α-cristobalite SiO2(101) at a hydroxyl coverage of 4.9 nm⁻² (one OH per silanol Si), reaction O-SiH(OH)2* + H2O → O-Si(OH)3* + H2 (co-reactant's ligand exchange; following O-H* + SiH(NMe2)3 → O-SiH(NMe2)2* + HNMe2 and then O-SiH(NMe2)2* + H2O → O-SiH(NMe2)(OH)* + HNMe2 and then O-SiH(NMe2)(OH)* + H2O → O-SiH(OH)2* + HNMe2; the grafted Si is bonded to one O of the surface), lateral cell size 1.63 nm²; rev-vdW-DF2//r2SCAN+rVV10 (remark: not checked against measurements); adsorption energy before reaction (negative if bound): -0.71 eV; reaction energy (from the separated reactants to the separated products): -0.83 eV; reaction energy (from the separated reactants to the separated products, at the best site found): -0.97 eV; reaction energy (from the separated reactants to the adsorbed products, before desorption): -0.93 eV; desorption energy of the gaseous product: 0.10 eV
β-Si3N4(0001) with 6.0 OH and 6.0 NH per nm², etch step (*N)2(*NH)SiF + HCl(g) → (*N)2SiClF···*NH2 (HCl adding across the Si-N back bond (to *NH)), 1.50 nm² cell; rev-vdW-DF2//r2SCAN+rVV10 (remark: not checked against measurements; the surface is metastable, as it has a lower form); adsorption energy before reaction (negative if bound): -0.34 eV
TiN(100) clean surface, reaction SiH2I2 → SiH2I* + I* (dissociative adsorption), lateral cell area of 1.16 nm²; rev-vdW-DF2//r2SCAN+rVV10 (remark: not checked against measurements; its electronic state is in doubt); adsorption energy before reaction (negative if bound): -2.18 eV; reaction energy (from the separated reactants to the product): -2.14 eV
Si(100)-2×1 with the dangling bond of every dimer atom saturated by one F, etch step (*Si)2(*SiF)CF + HF(g) → (*Si)2CHF + *SiF2 (HF breaking the C-Si dimer bond; C in place of the reacting Si atom), 1.18 nm² slab model; HSE06-D3(BJ)//r2SCAN+rVV10 (remark: not checked against measurements); adsorption energy before reaction (negative if bound): -0.31 eV
bare Ge(111), with adatoms and rest atoms (2×2), etch step SF4(g) → F (on 1 Ge) + SF3 (on 1 Ge) (SF4 breaking its S-F bond), 1.66 nm² slab model; rev-vdW-DF2//r2SCAN+rVV10 (remark: not checked against measurements); adsorption energy before reaction (negative if bound): -0.44 eV; reaction energy (from the separated reactants to the product): -2.06 eV
amorphous Ta2O5 with 4.7 OH per nm², reaction O-Ta(NMe2)4* + H2O → O-Ta(NMe2)3(OH)* + HNMe2 (co-reactant's ligand exchange; following O-H* + Ta(NMe2)5 → O-Ta(NMe2)4* + HNMe2; the grafted Ta is bonded to one O and one OH of the surface), 1.27 nm² cell; r2SCAN+rVV10 (remark: not checked against measurements; one patch of a glass that a learned potential made); adsorption energy before reaction (negative if bound): -0.20 eV; reaction energy (from the separated reactants to the separated products): 0.05 eV; reaction energy (from the separated reactants to the separated products, at the best site found): -0.81 eV; reaction energy (from the separated reactants to the adsorbed products, before desorption): -0.90 eV; desorption energy of the gaseous product: 0.94 eV
hydroxyl-covered α-Al2O3(0001) surface bearing 15.3 bridging OH groups nm⁻², reaction O-H* + SbCl3 → O-SbCl2* + HCl (first ligand exchange), lateral cell area of 1.37 nm²; HSE06-D3(BJ)//r2SCAN+rVV10 (remark: not checked against measurements); adsorption energy before reaction (negative if bound): -1.17 eV; reaction energy (from the separated reactants to the separated products): -0.39 eV; reaction energy (from the separated reactants to the separated products, at the best site found): -0.67 eV; reaction energy (from the separated reactants to the adsorbed products, before desorption): -0.83 eV; desorption energy of the gaseous product: 0.44 eV
bare rutile GeO2(110) slab, etch step CH2F2(g) → CH2F (on 1 O) + F (on 1 Ge) (CH2F2 breaking its C-F bond), 1.07 nm² slab model; HSE06-D3(BJ)//r2SCAN+rVV10 (remark: not checked against measurements; sensitive to the slab's thickness); adsorption energy before reaction (negative if bound): -0.63 eV; reaction energy (from the separated reactants to the product): -1.87 eV
2×1-reconstructed diamond(001) surface, otherwise fully H-terminated, reaction H(g) + CH3* → CH4(g) (abstraction by a radical) at a surface C atom, H on an adjacent C, 1.01 nm² surface cell; r2SCAN+rVV10 (remark: not checked against measurements); adsorption energy before reaction (negative if bound): -0.03 eV; reaction energy (from the separated reactants to the separated products): -0.91 eV; reaction energy (from the separated reactants to the adsorbed products, before desorption): -1.03 eV; desorption energy of the gaseous product: 0.12 eV
bare AlN(10-10), etch step SF6(g) → 3 F (each on 1 Al) + SF3 (on 1 N) (SF6 breaking its S-F bond), 0.93 nm² cell; RPBE//r2SCAN+rVV10 (remark: not checked against measurements); adsorption energy before reaction (negative if bound): 0.22 eV; reaction energy (from the separated reactants to the product): -4.82 eV
otherwise clean (11-20)-oriented InN surface, reaction H2(g) + C2H5* → H* + C2H6(g) (exchange with a surface group; the molecule's H atom bonds to the surface group's C atom, and the rest of the molecule stays on the surface) at a surface In atom, H on an adjacent N, 1.40 nm² surface cell; HSE06-D3(BJ)//r2SCAN+rVV10 (remark: not checked against measurements); adsorption energy before reaction (negative if bound): -0.17 eV; reaction energy (from the separated reactants to the separated products): -0.16 eV; reaction energy (from the separated reactants to the adsorbed products, before desorption): -0.61 eV; desorption energy of the gaseous product: 0.44 eV
hydroxylated hexagonal La2O3(0001), with 10.0 OH per nm², reaction OH* + MeOH → OMe* + H2O (surface group's replacement), 1.20 nm² cell; HSE06-D3(BJ)//r2SCAN+rVV10 (remark: not checked against measurements); adsorption energy before reaction (negative if bound): -1.08 eV; reaction energy (from the separated reactants to the separated products): -0.13 eV; reaction energy (from the separated reactants to the adsorbed products, before desorption): -0.50 eV; desorption energy of the gaseous product: 0.37 eV
anatase TiO2(001) with a terminal hydroxyl coverage of 4.7 OH/nm², reaction O-Ti(OEt)3* + H2O → O-Ti(OH)(OEt)2* + EtOH (co-reactant's ligand exchange; following O-H* + Ti(OEt)4 → O-Ti(OEt)3* + EtOH; the grafted Ti is bonded to one O and one OH of the surface), lateral cell area of 1.28 nm²; rev-vdW-DF2//r2SCAN+rVV10 (remark: not checked against measurements); adsorption energy before reaction (negative if bound): -0.46 eV; reaction energy (from the separated reactants to the separated products): 0.28 eV; reaction energy (from the separated reactants to the adsorbed products, before desorption): -0.52 eV; desorption energy of the gaseous product: 0.80 eV
hydroxylated m-HfO2(001) surface with 7.6 nm⁻² of bridging OH, reaction O-H* + Zr(NMe2)4 → O-Zr(NMe2)3* + HNMe2 (first ligand exchange), lateral cell size 1.06 nm²; HSE06-D3(BJ)//r2SCAN+rVV10 (remark: not checked against measurements; crowded by its periodic images); adsorption energy before reaction (negative if bound): -2.60 eV
ZnF2 surface with (110) orientation, ligand transfer F* + GaCl3 → Cl* + GaFCl2, which hands Cl to a top Zn atom (originally bonded to 5 F), A = 1.65 nm² per surface cell; HSE06-D3(BJ)//r2SCAN+rVV10 (remark: not checked against measurements); adsorption energy before reaction (negative if bound): -1.91 eV; reaction energy (from the separated reactants to the separated products): 0.13 eV
clean GaN(11-20), reaction Zn(C2H5)2(g) → ZnC2H5* + C2H5* (dissociative adsorption; ZnC2H5 goes to the N atom and C2H5 to the Ga atom) at two bonded surface atoms (bare Ga and bare N), 1.14 nm² cell; rev-vdW-DF2//r2SCAN+rVV10 (remark: not checked against measurements); adsorption energy before reaction (negative if bound): -1.11 eV; reaction energy (from the separated reactants to the product): -1.89 eV
OH-terminated amorphous InGaZnO4 (6.9 OH nm⁻²), reaction O-H* + SiMe3(NHSiMe3) → O-SiMe3* + SiMe3(NH2) (first ligand exchange), lateral cell size 1.16 nm²; RPBE//r2SCAN+rVV10 (remark: not checked against measurements; one patch of a glass that a learned potential made); adsorption energy before reaction (negative if bound): 0.30 eV; reaction energy (from the separated reactants to the separated products): -0.34 eV; reaction energy (from the separated reactants to the separated products, at the best site found): -0.26 eV; reaction energy (from the separated reactants to the adsorbed products, before desorption): 0.24 eV; desorption energy of the gaseous product: -0.58 eV
bare zinc-blende ZnS(110), etch step *ZnF + HF(g) → *ZnF-F + H (on 1 S) (HF splitting its H-F bond; once the site has reacted with 1 HF), 1.22 nm² cell; HSE06-D3(BJ)//r2SCAN+rVV10 (remark: not checked against measurements); adsorption energy before reaction (negative if bound): -1.17 eV; reaction energy (from the separated reactants to the product): -0.20 eV
InF3 surface with (01-12) orientation, ligand transfer F* + Zn(CH3)2 → CH3* + ZnF(CH3), which hands CH3 to a top In atom (originally bonded to 6 F), A = 1.17 nm² per surface cell; rev-vdW-DF2//r2SCAN+rVV10 (remark: not checked against measurements); adsorption energy before reaction (negative if bound): -0.21 eV; reaction energy (from the separated reactants to the adsorbed products, before desorption): -1.21 eV; reaction energy (from the separated reactants to the separated products, in the surface's lowest form found): 0.22 eV
bare monoclinic ZrO2(-111), reaction SiH3(NiPr2) → SiH3* + NiPr2* (dissociative adsorption), 1.33 nm² cell; rev-vdW-DF2//r2SCAN+rVV10 (remark: not checked against measurements); adsorption energy before reaction (negative if bound): -1.06 eV; reaction energy (from the separated reactants to the product): -1.18 eV; reaction energy (from the separated reactants to the product, at the best site found): -1.31 eV
bare GaAs(110), etch step *GaCl + Cl2(g) → *GaCl-Cl + Cl (on 1 As), where Cl is shared with Ga (Cl2 splitting its Cl-Cl bond; once the site has reacted with 1 Cl2), 1.35 nm² cell; HSE06-D3(BJ)//r2SCAN+rVV10 (remark: not checked against measurements); adsorption energy before reaction (negative if bound): -0.46 eV; reaction energy (from the separated reactants to the product): -2.12 eV